Simulation summary

- aluminum-doped ZrO2 in the polar Pca2_1 phase, Al on 6.25% of cation sites with compensating V_O on 1.56% of O sites, ε_xx = ε_yy = -1% referred to the polar phase's (001) plane, this phase's own lowest-energy orientation, one SQS realization, Zr30Al2O63: DFT-LDA (remark: not checked against measurements) shortest axis of the pseudocubic unit cell 4.950 Å, intermediate pseudocubic lattice parameter 5.052 Å, longest edge of the pseudocubic cell 5.138 Å
- scandium-doped ZrO2 in the polar Pca2_1 phase, Sc on 6.25% of cation sites with compensating V_O on 1.56% of O sites, ε_xx = ε_yy = -2% referred to the polar phase's (001) plane, this phase's own lowest-energy orientation, one SQS realization, Zr30Sc2O63: r2SCAN+rVV10 (remark: not checked against measurements) shortest axis of the pseudocubic unit cell 4.959 Å, intermediate pseudocubic lattice parameter 5.155 Å, longest edge of the pseudocubic cell 5.285 Å